Computed values

formula	space group	functional	formation energy per atom [eV per atom]
Ca₈Cu₈BiP₇	P-6m2	r2SCAN meta-GGA	-0.92
cesium metatitanate	Cmcm	r2SCAN meta-GGA	-2.60
Ti₂GeSi	P2₁/m	r2SCAN meta-GGA	-0.71
SbAsSeS2	Pnma	r²SCAN+D4	-0.21